With PET-OMat-S (machine-learned potential), we obtain for Be incorporated on the Cd sublattice in cubic cadmium(II) sulfide (F-43m) (1 in 16) a ΔE_sub of -0.37 eV.
With r²SCAN+D3(BJ)-ATM, we obtain for Sb incorporated on the Te sublattice (site 4 of 5) in trigonal Pt5S2Se3Te5 (P3m1) (1 in 15) a ΔE_sub of -0.07 eV.
Calculations on Pb incorporated on the In sublattice in tetragonal lanthanum indium telluride (La4InTe3) (I4/mmm) (1 in 4) with TM (remark: doubtful: it includes the strain energy of another functional's geometry) yield a ΔE_sub of -0.55 eV.
With GGA-PBEsol, we obtain for Ir incorporated on the Pt sublattice in L12 Pt3Ti (1 in 24) a ΔE_sub of 0.06 eV.
With r²SCAN, we obtain for P substituting for N in Hf3GaN2 (P63/mmc) (1 in 16) a ΔE_sub of 2.98 eV.
With rVV10, we obtain for Bi substituting for Sn (next to 6 Se) in Sn2Ge2S3Se5 (P3m1) (1 in 6) (remark: doubtful: it relaxed to a cell whose proportions differ from the given one's by over 8%) a ΔE_sub of 0.82 eV.
With HSE, we obtain for Hg incorporated on the In sublattice in tetragonal intermetallic LaPd6In (P4/mmm) (1 in 4) (remark: doubtful: it includes the strain energy of another functional's geometry) a ΔE_sub of 1.54 eV.
Calculations on Cr incorporated on the vanadium sublattice in cubic hafnium vanadium fluoride (HfVF6) (Fm-3m) (1 in 4) with SOGGA (remark: doubtful: it includes the strain energy of another functional's geometry) yield a ΔE_sub of 1.14 eV.
With vdW-DF-C09, we obtain for La incorporated on the Sc sublattice in hexagonal LuScO3 (lutetium scandium oxide) (P63/mmc) (1 in 6) (remark: doubtful: it includes the strain energy of another functional's geometry) a ΔE_sub of 1.85 eV.
Calculations on Br incorporated on the Te sublattice (site 2 of 2) in cubic palladium telluride (Pd13Te3) (Fd-3m) (1 in 6) with r²SCAN+SOC (remark: doubtful: it includes the strain energy of another functional's geometry) yield a ΔE_sub of 1.62 eV.
With vdW-DF2, we obtain for Nb incorporated on the Ti sublattice (14-fold site) in hexagonal intermetallic Ti2Sn (P63/mmc) (1 in 24) (remark: doubtful: it includes the strain energy of another functional's geometry) a ΔE_sub of 0.21 eV.
Calculations on Al incorporated on the Fe sublattice (site 1 of 3) in tetragonal intermetallic Ti4Fe3Pd (P4/mmm) (1 in 12) with r²SCAN (remark: doubtful) yield a ΔE_sub of -0.47 eV.
With PET-MAD-S 1.6+D3(BJ) (machine-learned potential), we obtain for P incorporated on the S sublattice (site 1 of 5) in triclinic Sn3Zr2S5Se5 (P1) (1 in 10) a ΔE_sub of 2.21 eV.
With rev-vdW-DF2, we obtain for Si substituting for Ge in GeSb2Te4 (R3m) (1 in 4) a ΔE_sub of 0.53 eV.
With AM05, we obtain for Na incorporated on the Ca sublattice in orthorhombic CaSc2O4 (calcium scandium oxide) (Cmcm) (1 in 6) (remark: doubtful: it includes the strain energy of another functional's geometry) a ΔE_sub of 4.62 eV.
With BLYP, we obtain for Ba incorporated on the Sr sublattice (site 1 of 2) in orthorhombic strontium bismuth oxide (Sr2Bi2O7) (Imma) (1 in 8) (remark: doubtful: it includes the strain energy of another functional's geometry) a ΔE_sub of 0.45 eV.
With r²SCAN+SOC, we obtain for Pb substituting for Ga (site 1 of 4) in In4Ga4PSb7 (Pm) (1 in 8) (remark: doubtful: it includes the strain energy of another functional's geometry) a ΔE_sub of 1.08 eV.
Calculations on In incorporated on the Sn sublattice in cubic intermetallic CuSnBi (F-43m) (1 in 8) with HSE (remark: doubtful: it includes the strain energy of another functional's geometry) yield a ΔE_sub of -0.18 eV.
With GGA-PBEsol, we obtain for La incorporated on the Ba sublattice (14-fold site) in hexagonal intermetallic Ba5Ag3 (P63/mcm) (1 in 20) a ΔE_sub of 0.20 eV.
With r²SCAN, we obtain for C incorporated on the N sublattice (site 1 of 2) in orthorhombic Al4N3P (Cmc21) (1 in 18) a ΔE_sub of 3.68 eV.
Calculations on In incorporated on the Cd sublattice in trigonal ytterbium cadmium germanide (YbCdGe) (P31m) (1 in 9) with r²SCAN yield a ΔE_sub of 0.35 eV.
Calculations on vanadium incorporated on the Te sublattice in orthorhombic Ag2TeSe4 (Pbam) (1 in 4) with HSE (remark: doubtful: it includes the strain energy of another functional's geometry) yield a ΔE_sub of -3.41 eV.
With PET-OMAD-S (machine-learned potential), we obtain for Cl incorporated on the Se sublattice (site 3 of 3) in trigonal Ta2Li2Se3S (P3m1) (1 in 12) a ΔE_sub of 0.65 eV.
Calculations on Mn substituting for Pt in A15 Cr3Pt (Pm-3n) (1 in 8) with DFT-LDA (remark: doubtful: it includes the strain energy of another functional's geometry) yield a ΔE_sub of 0.02 eV.